| formula | system | method | remark | result |
|---|---|---|---|---|
| free-standing (001) slab of polar orthorhombic (Pca21) ZrO2 with 2 cation layers | polar along c, 1 F⁻_ads (positive face) and 1 F_O (negative face) per 27 Å² surface cell, polarity labels refer to the as-cut slab | r2SCAN on r2SCAN+rVV10 geometries | not checked against measurements; the film left that phase as it relaxed, and what it became depends on the search; rough, as the bare film leaves this phase | per-pair energy of placing charges on the bare film's surfaces by reaction with HF and elimination of H2O (negative means energetically favourable) -1.778 eV |
| a free-standing (011) film of 8 cation layers cut from polar orthorhombic (Pca21) Hf0.5Zr0.5O2 | polar axis c, Hf and Zr in alternate planes, at +3% biaxial strain, with 1 × (OH⁻ added on the positive face and H⁺ added on the negative face) per 40 Å² cell | LDA on r2SCAN+rVV10 geometries | not checked against measurements; rough, as the bare film leaves this phase | ΔE per surface charge pair added by H2O uptake, vs. the bare slab (negative if favorable) -1.223 eV |
| a free-standing (001) film of 12 cation layers cut from polar orthorhombic (Pca21) HfO2 | polar axis c, 1×2 cell, with 1 × (O²⁻ added on the positive face and O²⁻ taken off on the negative face) per 52 Å² cell | r2SCAN on r2SCAN+rVV10 geometries | not checked against measurements; rough, as the bare film leaves this phase | energy change relative to the bare film per pair of surface charges added (negative = favorable) 2.167 eV |